Simulation summary

hexagonal La2O3 (space group No. 164), point defect Pd_i, in the energetically most favorable arrangement on its migration route by PBEsol (remark: a rival form or path lies close; not checked against measurements) → lowest principal value of the force dipole tensor at defect charge q = +2, Fermi level at the top of the valence band (positive when it dilates the crystal) 7.7 eV, intermediate principal double-force moment of the defect (elastic dipole, positive = expansive), charge +2, Fermi level at the top of the valence band 12.6 eV, largest principal value of the elastic dipole tensor in charge state +2 with the Fermi level at the VBM (positive for lattice expansion) 18.0 eV
gold cluster (n = 4) on a monolayer MoTe2 support, minimum-energy configuration found, non-reacted with the surface by PBEsol (remark: the same calculation in r2SCAN+rVV10 missed its lab check) → Eb/n relative to isolated adatoms (positive = attractive) 0.93 eV, energy cost of splitting off one atom as an isolated adatom 1.53 eV, energy per atom relative to the bulk metal 1.32 eV, per-atom atomization energy of the supported cluster, to free atoms and the bare surface 2.42 eV, fragmentation energy, N → 2 + 2 atoms, both fragments adsorbed 1.34 eV
amorphous indium gallium zinc oxide with an atomic ratio of In:Ga:Zn = 3:2:1, O atom (bonded to 4 In; 2.51 Å from the defect) at interstitial H (charge -1; as H on metal; nearest metals In at 1.9 Å, In at 2.2 Å, In at 2.7 Å, In at 2.8 Å and Ga at 2.9 Å) by LAK on r2SCAN geometries (remark: such values missed their lab check; a learned potential made the glass; usually not the lowest form at this charge) → ¹⁷O C_Q 2.51 MHz
zinc-blende AsB, point defect C_As, charge -1, Td symmetry, local vibrational mode: the 2nd highest of 4, mostly of atoms other than the defect's C, 3-fold degenerate, in a phonon gap by HSE06 at r2SCAN's lattice (remark: its lab check passed, but had no case like this) → harmonic wavenumber for a supercell of 64 lattice sites with single-k-point sampling 595 1/cm
GeH(SiH3)(OH)-SiH3 + NH4⁺/F⁻ (aqueous Ge–Si cleavage, SiGe cluster model), 3 additional explicit water molecules, 1 M preassociated etchant, direct pathway without adduct formation by PBE0-D3(BJ)/SMD//B3LYP-D4 (remark: this method missed its lab check; the change with temperature is unreliable; rough, as its top isn't a saddle; ωB97M-V's barriers for Ge and SiGe are far above those from measured etch rates) → lg(k/s⁻¹) per bond from Eyring theory at 80 °C and c(preassociated etchant) = 1 mol/L -8.7
the aqueous cleavage of the Si-F bond of Si(OSiH3)3-F (a cluster model of fluorinated SiO2) by H3PO4, 3 further explicit waters, etchant at 1 mol/L, associative path by PBE0-D3(BJ)/SMD//B3LYP-D4 (remark: this method missed its lab check) → relative Gibbs energy of the intermediate adduct (25 °C, separated reactants taken as zero) 38.0 kJ/mol
nitrided SiO2 on the polar faces of 4H-SiC, Si atom (bonded to 2 O at 1.65 to 1.66 Å, 1 C at 2.07 Å and 1 Si at 2.46 Å; 1.4 Å from the defect's centre; 1.5 Å into the amorphous SiO2 from the interface at the C face (000-1) of 4H-SiC) at an O vacancy (charge 0; 2.3 Å into the amorphous SiO2 from the interface at the C face (000-1) of 4H-SiC) in a stack by r2SCAN ΔSCF on HSE06 geometries (remark: atoms' shifts narrowly missed their lab check; one small model of the interface; the frozen core made Si's shifts 12% too large in test molecules) → defect-induced shift in the Si 2p binding energy of the same atom -0.54 eV
third transition state in the aqueous cleavage of the Si-O bond of SiF3-OZr(OH)3 (a cluster model of a silicate of Zr) by water, 3 further explicit waters, in pure water, associative path; at this point: Si-O forms by ωB97M-V/SMD//B3LYP-D4 → Si-O WBO (bond to leaving group) 0.53, IAO charge on the central Si atom 2.01 e, partial charge on the leaving oxygen from intrinsic atomic orbital analysis -0.83 e, Wiberg bond index of the forming Si–O bond 0.05
an O vacancy in amorphous In-Ga-Zn oxide (In:Ga:Zn = 1:3:6), mean over sites by r2SCAN (remark: a learned potential made the glass; not checked against measurements; the RPA puts such levels lower in energy; some of its traps are shallow in r2SCAN, and may ionise in a larger cell) → (0/2+) transition level below the conduction band -0.17 eV
zinc-blende SZn (space group No. 216), point defect Fe_Zn by HSE06 → d_min(Fe–S), q = +1 2.29 Å, Fe displacement from the ideal lattice site, charge state +1 0.03 Å, d_min(Fe–S), q = 0 2.35 Å, Fe displacement from the ideal lattice site, charge state 0 0.02 Å, d_min(Fe–S), q = -1 2.33 Å, Fe displacement from the ideal lattice site, charge state -1 0.01 Å
amorphous InGaZnO4 surface with OH at an areal density of 6.9 nm⁻², adsorbed product of the step O-SiCl3* + H2O → O-SiCl2(OH)* + HCl (earlier: SiCl4 binds at O-H and loses Cl as HCl), 0.86 nm⁻² coverage by r2SCAN on r2SCAN+rVV10 geometries (remark: one small patch, and a learned potential made the glass; the surface is metastable, as it has a lower form; the product may have lower forms) → vacuum-level shift upon adsorption (vs. the adsorbate-free surface) 0.43 eV
initially bare Si-Co-Si-trilayer-terminated CoSi2(111) after adsorption of 0.9 O per nm², 1.10 nm² slab cell by r2SCAN+rVV10 → avg. Bader partial charge prior to modification, surface Si binding 1 added O 0.41 e, mean Bader charge of surface Si bonded to 1 added O, after modification 1.41 e, starting mean length of the surviving Si–Co back bonds at surface Si to which 1 added O will be bonded 2.264 Å, final mean length of surviving Si–Co back bonds at surface Si coordinated by 1 added O 2.285 Å
clean InP(110), etch step (*P)2(*PF)InF → the surface without it + InF(g) (InF leaving; once the site has reacted with 1 F2), 1.47 nm² slab cell by r2SCAN+rVV10 (remark: the saddle covers only part of the step) → In–P separation at the saddle point (shortest of 3 bonds broken in the reaction) 2.65 Å, In–P separation at the saddle point (longest of 3 bonds broken in the reaction) 3.07 Å, lower limit of the imaginary vibrational frequency at the transition state 67 1/cm
amorphous indium gallium zinc oxide with an atomic ratio of In:Ga:Zn = 1:2:1, Ga atom (bonded to 4 O; 2.77 Å from the defect) at interstitial H (charge +1; as a hydroxyl; nearest metals Zn at 2.2 Å, Zn at 2.6 Å, Ga at 2.7 Å, Ga at 2.8 Å and In at 2.9 Å) by r2SCAN (remark: not checked against measurements; a learned potential made the glass; without the cell's charged background, about 0.2 eV higher per unit of positive charge; with the core hole its sign may differ) → initial-state gallium 1s core-electron binding energy minus its mean value in the film without defects 0.41 eV, Ga 1s binding energy shift without final-state effects, relative to the same atom in the absence of the defect 0.19 eV
amorphous indium gallium zinc oxide with an atomic ratio of In:Ga:Zn = 5:1:3, Zn atom (bonded to 4 O and 1 H; to 4 O without the defect; 1.94 Å from the defect) at interstitial H (charge -1; as H on metal; nearest metals Zn at 1.7 Å, Zn at 1.9 Å, In at 2.3 Å, Ga at 2.4 Å and Zn at 3.1 Å) by r2SCAN (remark: such values missed their lab check; a learned potential made the glass; usually not the lowest form at this charge) → ⁶⁷Zn quadrupole coupling constant (C_Q) 21.1 MHz, η (EFG) 0.75
α-cristobalite SiO2(101) surface with 4.9 single silanol groups per nm², band of the Si-O stretch of O bonded to Hf and Si (mixed with the Hf-O stretch of O bonded to Hf and Si; one mode per cell) at the reacting site after the step Hf-O-H* + TiCl4 → Hf-O-TiCl3* + HCl (earlier: HfCl4 binds at O-H and loses Cl as HCl, then H2O replaces the grafted group's Cl with OH, releasing HCl (three times)), 1.6 nm² per periodic cell by PBEsol (remark: not checked against measurements; the product may have lower forms) → IR intensity per cell from the dynamic dipole normal to the surface 250 km/mol